Calculated properties

When N occupying the oxygen site in underdense a-InGaZnO4 (ρ = 5.53 g cm⁻³) is calculated with hybrid DFT (HSE06) (remark: a learned potential made the glass; not checked against measurements, and a related check on crystals missed; the sites that gave a value needn't be typical), the site-to-site spread (1σ) in the reaction energy of filling V_O from ½N2 (empty q = 0, filled q = -1, E_F at the CBM) is 0.63 eV and the site-to-site spread (1σ) in the reaction energy of filling V_O from ½N2 (empty q = +2, filled q = -1, E_F at the CBM) is 0.82 eV.